Calculated properties

When C substituting for Ge (site 1 of 5) in Sn5Ge5Si2 [P3m1] (1 in 15) is calculated with DFT (LDA), the computed gap between filled and empty levels is 0.000 eV.
We ran hybrid DFT (HSE06) on neutral V_In in Pd2ZnIn [P4/mmm, tetragonal] (32-atom supercell) and found that its density of states within about 0.4 eV of the Fermi level is 0.326 states/eV per atom.
We ran PBEsol+D3(BJ) on the Au3Sb2(11-20) surface [P-3m1, trigonal] (9.9 Å thick) (remark: doubtful: it includes the strain energy of another functional's geometry) and found that its surface energy is 1.29 J/m².
When the CeRuSn(001) surface [C2/m, monoclinic] (4.8 Å thick) is calculated with hybrid DFT (HSE06), the work function is 3.38 eV.